- B2PN (space group #115): PBEsol (remark: doubtful: it includes the strain energy of another functional's geometry) alloy formation enthalpy from the F-43m parent compounds BN and BP 530.0 meV per atom